DFT results

[PBE] orthorhombic VGaO4 (space group Pmc21, No. 26): longest distance from O to its first shell of neighbours = 1.994 Å
[PBE] orthorhombic ordered Ge0.5Si0.5O2 (space group Cmmm, No. 65), -1.2% uniaxial strain parallel to [100]: longest distance from O to its first shell of neighbours = 1.949 Å, mean transverse strain = 0.147 %